[GGA-PBEsol] Hf2Ti2VSe10, sheet: work function = 5.39 eV
[HSE06 hybrid DFT] (001)-oriented orthorhombic Nb6Mo5Rh surface [Immm], 13.5 Å slab: work function = 4.56 eV